Calculated properties

According to PBEsol, iron substituting for gallium (site 1 of 3) in AlGa5N6 [R3] (10% Fe) has a net spin magnetic moment per cell of 5 Bohr magnetons and a maximum atom-resolved spin moment of 3.429 Bohr magnetons.
At the PBE level, lutetium substituting for zirconium in reidite (ZrSiO4) [I4_1/a] (1 in 4) shows a net spin magnetic moment per cell of 0.973 Bohr magnetons and a maximum atom-resolved spin moment of 0.074 Bohr magnetons.
According to PBE, bismuth substituting for lead in pre-perovskite TiPbO3 [I4/m] (1 in 8) (remark: doubtful) has a net spin magnetic moment per cell of 0.333 Bohr magnetons and a maximum atom-resolved spin moment of 0.032 Bohr magnetons.
According to PBEsol, cadmium substituting for copper in CuBa2O2Cl [R-3m] (1 in 4) has a net spin magnetic moment per cell of 1 Bohr magnetons and a maximum atom-resolved spin moment of 0.151 Bohr magnetons.
At the PBEsol level, aluminum substituting for silicon in beta-NaFeO2-type MgSiN2 (12.5% Al) (remark: doubtful: the moment doesn't fit the electron count, so bands are partly filled on this k-mesh) shows a net spin magnetic moment per cell of 0.524 Bohr magnetons and a maximum atom-resolved spin moment of 0.046 Bohr magnetons.
At the rSCAN level, a neutral nitrogen vacancy in willemite-II Si3N4 (28-atom cell) shows a net spin magnetic moment per cell of 1 Bohr magnetons and a maximum atom-resolved spin moment of 0.111 Bohr magnetons.
According to r2SCAN, a neutral titanium vacancy in TiMg2SiO6 [R3] (40-atom cell) has a net spin magnetic moment per cell of 4.002 Bohr magnetons and a maximum atom-resolved spin moment of 0.594 Bohr magnetons.
According to PBE0, germanium substituting for antimony in ordered Al0.25Ga0.75Sb [P-43m] (25% Ge) (remark: doubtful) has a net spin magnetic moment per cell of 0.250 Bohr magnetons and a maximum atom-resolved spin moment of 0.068 Bohr magnetons.